{"compound": "slab of Si(110) whose top-layer atoms are each capped with one H", "system": "etch step (*Si)(*SiH)2SiH + Cl2(g) → (*Si)(*SiH)2SiCl + HCl(g) (Cl2 replacing H), A_cell = 1.25 nm²", "method": "r2SCAN+rVV10", "ΔZPE of reaction (isolated reactants to isolated products) [eV]": -0.02}
{"compound": "gas-phase dissociative electron attachment e⁻ + GeH3Ph → GeH3⁻ + Ph", "method": "ωB97M-V//ωB97X-D3(BJ)", "remark": "not checked against measurements", "thermochemical threshold at 0 K [eV]": 2.08}
{"compound": "amorphous In-Ga-Zn-O (In:Ga:Zn = 3:1:1)", "system": "O atom (bonded to 3 In and 1 Zn; 3.38 Å from the defect) at an O vacancy (charge +2; the missing O was bonded to 2 In and 2 Zn; nearest metals In at 2.2 Å, In at 2.3 Å, Zn at 2.4 Å, Zn at 2.8 Å and Zn at 3.0 Å)", "method": "DFT (r2SCAN)", "remark": "not checked against measurements; a learned potential made the glass; without the cell's charged background, about 0.2 eV higher per unit of positive charge; with the core hole its sign may differ", "initial-state oxygen 1s core-electron binding energy minus its mean value in the film without defects [eV]": -0.17, "initial-state chemical shift of the O 1s XPS binding energy from the same atom's defect-free value [eV]": 0.03}
{"compound": "gaseous Ru3(CO)10(NO)2", "system": "from the crystal with space group P21/c, 4 formula units per primitive cell", "method": "rev-vdW-DF2", "μ [D]": 0.02, "average ruthenium–carbon bond length [angstrom]": 1.931, "average ruthenium–nitrogen bond length [angstrom]": 2.057, "mean Ru-Ru bond length [Å]": 2.915, "mean bridged Ru-Ru distance [Å]": 3.176}
{"compound": "low-density a-InGaZnO₄ model with ρ = 5.24 g·cm⁻³", "system": "O atom (bonded to 2 In and 2 Zn; 3.64 Å from the defect) at interstitial H (charge +1; as a hydroxyl; nearest metals Zn at 2.5 Å, Zn at 2.5 Å, In at 2.8 Å, In at 2.8 Å and Ga at 2.9 Å)", "method": "DFT (r2SCAN)", "remark": "such values missed their lab check; a learned potential made the glass; includes a lasting rearrangement of the glass", "C_Q(¹⁷O) [MHz]": -1.92, "quadrupolar asymmetry": 0.69}
{"compound": "interstitial O in amorphous In-Ga oxide (In:Ga = 2:1)", "system": "charge 0, as a peroxide ion, with O bonded to In at 2.10 Å, In at 2.12 Å, and O bonded to In at 2.27 Å, In at 2.33 Å", "method": "DFT (r2SCAN)", "remark": "a learned potential made the glass", "O–O bond length [angstrom]": 1.460, "highest harmonic LVM wavenumber of the defect in a rigid host [cm-1]": 940, "avg. Bader charge per atom of that O [e]": -0.70}
{"compound": "S(O)H₂⁺ → H₂S⁺ + O (gas phase)", "method": "ωB97M-V//ωB97X-D3(BJ)", "remark": "not checked against measurements", "D(0 K) [eV]": 3.15}
{"compound": "Si₂₇C₁₈O₄₅H₅₄ model of organosilicate glass (SiCOH) with a methyl-to-silicon ratio of 2:3", "system": "reaction Si-CH3 + HBr → Si-Br + CH4 of one molecule with one Si-CH3 bond, scission of a representative 1.84 Å bond, with 3 O and 1 C around the attacked silicon and 3 H and 1 Si around the leaving carbon, whose other bonds lie 110°, 112° and 112° from it", "method": "PBE0-D3(BJ) on r2SCAN+rVV10 geometries", "remark": "barely checked against measurements; the glass is a bond-switching model; probably about 0.2 eV too low, to judge by coupled cluster on molecules", "TS energy (relative to the isolated molecule and bare glass) [eV]": 1.46, "Ea (from the molecule's lowest state next to the bond) [eV]": 1.86}